{"formula": "Hf₆PdIn₂", "sg": "P6̄2m, #189", "xc": "DFT-r2SCAN", "plasma frequency [eV]": 3.65, "rms Fermi velocity [×10⁵ m/s]": 3.97, "resistivity times mean free path [×10⁻¹⁶ Ω m²]": 15.6, "lowest plasma frequency [eV]": 1.62, "highest plasma frequency [eV]": 5.89, "resistivity times mean free path along best axis [×10⁻¹⁶ Ω m²]": 6.29}